Computed values

At the PBE0-D3(BJ)//ωB97X-D3(BJ) level, Ni(CO)2⁻ formation from gaseous Ni(CO)2(N2) by electron-induced dipolar dissociation with loss of N2⁺ (remark: not checked against measurements; the double hybrid and the other functionals disagree) shows a thermochemical threshold energy at 0 K of 15.70 eV.